First-principles data

Within scalar-relativistic LDA, the selenium–antimony neutral-atom pair in isolation (state: lowest found, energy reference: free atoms) (remark: not checked against measurements) is found to have an interaction energy (2.2 Å apart) of -4.264 eV. Within scalar-relativistic r²SCAN, the xenon–osmium neutral-atom pair in isolation (state: lowest found, energy reference: free atoms) (remark: not checked against measurements; lacks spin-orbit coupling, which matters here) is found to have an interaction energy (3.25 Å apart) of -0.054 eV. the phosphorus–xenon neutral-atom pair in isolation (state: lowest found, energy reference: free atoms) was studied in scalar-relativistic PBE0 (remark: not checked against measurements), where its interaction energy (1.2 Å apart) equals 76.81 eV, its interaction energy (1.3 Å apart) equals 53.34 eV, its interaction energy (1.4 Å apart) equals 36.66 eV, its interaction energy (1.5 Å apart) equals 25.02 eV, its interaction energy (1.6 Å apart) equals 17.00 eV and its interaction energy (1.8 Å apart) equals 7.883 eV. the germanium–cadmium neutral-atom pair in isolation (state: lowest found, energy reference: free atoms) was studied in scalar-relativistic ωB97M-V (remark: not checked against measurements), where its interaction energy (0.8 Å apart) equals 445.3 eV, its interaction energy (0.9 Å apart) equals 281.6 eV, its interaction energy (1 Å apart) equals 176.0 eV, its interaction energy (1.1 Å apart) equals 109.8 eV, its interaction energy (1.2 Å apart) equals 69.26 eV and its interaction energy (1.3 Å apart) equals 44.29 eV. Within scalar-relativistic PBE0, an isolated pair of neutral Xe atoms (lowest electronic state found, relative to the separate atoms) (remark: the same calculation in r2SCAN missed its lab check on noble gases' repulsion below 80 eV) is found to have an interaction energy (0.8 Å apart) of 826.0 eV, an interaction energy (0.9 Å apart) of 538.5 eV, an interaction energy (1 Å apart) of 358.5 eV, an interaction energy (1.1 Å apart) of 246.5 eV, an interaction energy (1.2 Å apart) of 174.6 eV and an interaction energy (1.3 Å apart) of 126.3 eV. the phosphorus–scandium neutral-atom pair in isolation (state: lowest found, energy reference: free atoms) was studied in scalar-relativistic Hartree-Fock (remark: not checked against measurements), where its interaction energy (0.15 Å apart) equals 10967.0 eV, its interaction energy (0.2 Å apart) equals 6286.6 eV, its interaction energy (0.25 Å apart) equals 3997.2 eV, its interaction energy (0.3 Å apart) equals 2753.3 eV, its interaction energy (0.35 Å apart) equals 1893.0 eV and its interaction energy (0.4 Å apart) equals 1333.0 eV. the niobium–silver neutral-atom pair in isolation (state: lowest found, energy reference: free atoms) was studied in scalar-relativistic PBE0 (remark: not checked against measurements), where its interaction energy (1.3 Å apart) equals 52.97 eV, its interaction energy (1.4 Å apart) equals 34.51 eV, its interaction energy (1.5 Å apart) equals 22.47 eV, its interaction energy (1.6 Å apart) equals 14.57 eV, its interaction energy (1.8 Å apart) equals 5.749 eV and its interaction energy (2 Å apart) equals 1.736 eV. the krypton–lead neutral-atom pair in isolation (state: lowest found, energy reference: free atoms) was studied in scalar-relativistic r²SCAN (remark: not checked against measurements), where its interaction energy (0.35 Å apart) equals 10078.4 eV, its interaction energy (0.4 Å apart) equals 6967.3 eV, its interaction energy (0.45 Å apart) equals 4908.9 eV, its interaction energy (0.5 Å apart) equals 3501.6 eV, its interaction energy (0.6 Å apart) equals 1906.3 eV and its interaction energy (0.7 Å apart) equals 1121.6 eV. the sodium–nickel neutral-atom pair in isolation (state: lowest found, energy reference: free atoms) was studied in scalar-relativistic CCSD(T) (remark: not checked against measurements), where its interaction energy (0.15 Å apart) equals 10419.3 eV, its interaction energy (0.2 Å apart) equals 5932.5 eV, its interaction energy (0.25 Å apart) equals 3755.1 eV, its interaction energy (0.3 Å apart) equals 2512.7 eV, its interaction energy (0.35 Å apart) equals 1685.0 eV and its interaction energy (0.4 Å apart) equals 1160.1 eV. Within scalar-relativistic MP2, an isolated pair of neutral Rh and Sb atoms (lowest electronic state found, relative to the separate atoms) (remark: not checked against measurements; far from CCSD(T), as second order isn't enough) is found to have an interaction energy (1.6 Å apart) of 13.65 eV, an interaction energy (1.8 Å apart) of 1.896 eV, an interaction energy (2 Å apart) of -2.692 eV and an interaction energy (2.2 Å apart) of -4.164 eV. Within scalar-relativistic r²SCAN, an isolated pair of neutral Ge and Br atoms (lowest electronic state found, relative to the separate atoms) (remark: not checked against measurements) is found to have an interaction energy (2 Å apart) of -2.780 eV. the titanium–arsenic neutral-atom pair in isolation (state: lowest found, energy reference: free atoms) was studied in scalar-relativistic ωB97M-V (remark: not checked against measurements), where its interaction energy (0.6 Å apart) equals 687.3 eV, its interaction energy (0.7 Å apart) equals 415.2 eV, its interaction energy (0.8 Å apart) equals 264.1 eV, its interaction energy (0.9 Å apart) equals 169.8 eV, its interaction energy (1 Å apart) equals 108.9 eV and its interaction energy (1.1 Å apart) equals 69.28 eV. Within scalar-relativistic LDA, the strontium–lutetium neutral-atom pair in isolation (state: lowest found, energy reference: free atoms) (remark: not checked against measurements) is found to have an interaction energy (0.35 Å apart) of 9147.6 eV, an interaction energy (0.4 Å apart) of 6249.6 eV, an interaction energy (0.45 Å apart) of 4404.9 eV, an interaction energy (0.5 Å apart) of 3155.7 eV, an interaction energy (0.6 Å apart) of 1646.8 eV and an interaction energy (0.7 Å apart) of 924.1 eV. Within scalar-relativistic ωB97M-V, the scandium–arsenic neutral-atom pair in isolation (state: lowest found, energy reference: free atoms) (remark: not checked against measurements) is found to have an interaction energy (2 Å apart) of -1.010 eV and an interaction energy (2.2 Å apart) of -1.772 eV. the selenium–tungsten neutral-atom pair in isolation (state: lowest found, energy reference: free atoms) was studied in scalar-relativistic LDA (remark: not checked against measurements; lacks spin-orbit coupling, which matters here), where its interaction energy (1.6 Å apart) equals 6.922 eV, its interaction energy (1.8 Å apart) equals -1.852 eV, its interaction energy (2 Å apart) equals -4.945 eV and its interaction energy (2.2 Å apart) equals -5.455 eV. Within scalar-relativistic ωB97M-V, the beryllium–cobalt neutral-atom pair in isolation (state: lowest found, energy reference: free atoms) (remark: not checked against measurements) is found to have an interaction energy (1.4 Å apart) of 1.851 eV, an interaction energy (1.5 Å apart) of 0.928 eV and an interaction energy (1.6 Å apart) of 0.414 eV. Within scalar-relativistic MP2, the zinc–molybdenum neutral-atom pair in isolation (state: lowest found, energy reference: free atoms) (remark: not checked against measurements) is found to have an interaction energy (0.3 Å apart) of 8055.1 eV, an interaction energy (0.35 Å apart) of 5424.2 eV, an interaction energy (0.4 Å apart) of 3757.9 eV, an interaction energy (0.45 Å apart) of 2682.6 eV, an interaction energy (0.5 Å apart) of 1976.5 eV and an interaction energy (0.6 Å apart) of 1059.1 eV. Within scalar-relativistic Hartree-Fock, an isolated pair of neutral Mo and Ir atoms (lowest electronic state found, relative to the separate atoms) (remark: not checked against measurements; lacks spin-orbit coupling, which matters here) is found to have an interaction energy (1.1 Å apart) of 145.8 eV, an interaction energy (1.2 Å apart) of 89.47 eV, an interaction energy (1.3 Å apart) of 54.66 eV, an interaction energy (1.4 Å apart) of 33.35 eV, an interaction energy (1.5 Å apart) of 20.43 eV and an interaction energy (1.6 Å apart) of 12.71 eV. Within scalar-relativistic PBE0, the oxygen–rubidium neutral-atom pair in isolation (state: lowest found, energy reference: free atoms) (remark: not checked against measurements) is found to have an interaction energy (1 Å apart) of 43.49 eV, an interaction energy (1.1 Å apart) of 25.43 eV, an interaction energy (1.2 Å apart) of 14.88 eV, an interaction energy (1.3 Å apart) of 8.616 eV, an interaction energy (1.4 Å apart) of 4.755 eV and an interaction energy (1.5 Å apart) of 2.235 eV. Within scalar-relativistic CCSD(T), the silicon–gold neutral-atom pair in isolation (state: lowest found, energy reference: free atoms) (remark: not checked against measurements) is found to have an interaction energy (1.1 Å apart) of 79.28 eV, an interaction energy (1.2 Å apart) of 49.31 eV, an interaction energy (1.3 Å apart) of 30.26 eV, an interaction energy (1.4 Å apart) of 18.09 eV, an interaction energy (1.5 Å apart) of 10.21 eV and an interaction energy (1.6 Å apart) of 5.075 eV. Within scalar-relativistic ωB97M-V, the silver–osmium neutral-atom pair in isolation (state: lowest found, energy reference: free atoms) (remark: not checked against measurements) is found to have an interaction energy (0.9 Å apart) of 423.8 eV and an interaction energy (1 Å apart) of 259.3 eV. Within scalar-relativistic r²SCAN, an isolated pair of neutral Sc and Pt atoms (lowest electronic state found, relative to the separate atoms) (remark: not checked against measurements; lacks spin-orbit coupling, which matters here) is found to have an interaction energy (1 Å apart) of 141.5 eV, an interaction energy (1.1 Å apart) of 85.78 eV, an interaction energy (1.2 Å apart) of 51.29 eV, an interaction energy (1.3 Å apart) of 29.68 eV, an interaction energy (1.4 Å apart) of 16.04 eV and an interaction energy (1.5 Å apart) of 7.364 eV. the hydrogen–palladium neutral-atom pair in isolation (state: lowest found, energy reference: free atoms) was studied in scalar-relativistic Hartree-Fock (remark: not checked against measurements), where its interaction energy (0.05 Å apart) equals 8671.5 eV, its interaction energy (0.07 Å apart) equals 5418.2 eV, its interaction energy (0.1 Å apart) equals 3156.4 eV, its interaction energy (0.125 Å apart) equals 2181.1 eV, its interaction energy (0.15 Å apart) equals 1581.6 eV and its interaction energy (0.2 Å apart) equals 928.6 eV. Within scalar-relativistic ωB97M-V, an isolated pair of neutral Ge and Sr atoms (lowest electronic state found, relative to the separate atoms) (remark: not checked against measurements) is found to have an interaction energy (1.3 Å apart) of 45.29 eV, an interaction energy (1.4 Å apart) of 30.67 eV, an interaction energy (1.5 Å apart) of 20.87 eV, an interaction energy (1.6 Å apart) of 14.27 eV, an interaction energy (1.8 Å apart) of 6.731 eV and an interaction energy (2 Å apart) of 3.189 eV.